Simulation summary

| Compound | Symmetry | System | Theory | Remark | Result |
|---|---|---|---|---|---|
| WO₃ | P2₁/c, monoclinic | point defect Er_W | HSE06 | this charge state isn't settled | distance from the Er atom to its nearest neighbour, O (charge +1) 2.11 Å; displacement of the Er atom from the lattice site (charge +1) 0.20 Å; distance from the Er atom to its nearest neighbour, O (charge 0) 2.11 Å; displacement of the Er atom from the lattice site (charge 0) 0.44 Å; distance from the Er atom to its nearest neighbour, O (charge -3) 2.11 Å; displacement of the Er atom from the lattice site (charge -3) 0.08 Å |
| alpha-Ga₂O₃ | R-3c, rhombohedral | point defect Er_Ga | r2SCAN | - | distance from the Er atom to its nearest neighbour, O (charge 0) 2.10 Å; displacement of the Er atom from the lattice site (charge 0) 0.16 Å |